First-principles data

Formula	Space group	System	Method	Remark	E_seg at the tighter in-plane site of the fault, negative for binding [eV]
Ru (elemental ruthenium)	P6_3/mmc, hexagonal	Al_Ru at the (10-12) CTB	r2SCAN	not checked against measurements; the reference site may not be converged	-0.526